DFT results

[RPBE//rev-vdW-DF2] MoO2F2 adsorbed on Mo(321) (remark: the same calculation in rev-vdW-DF2 missed its lab check on binding energies; some starts fell apart, so it may be short-lived): harmonic free energy of adsorption at 10 Pa (200 °C) = -1.95 eV, harmonic free energy of adsorption at 10 Pa (300 °C) = -1.66 eV, harmonic free energy of adsorption at 10 Pa (400 °C) = -1.37 eV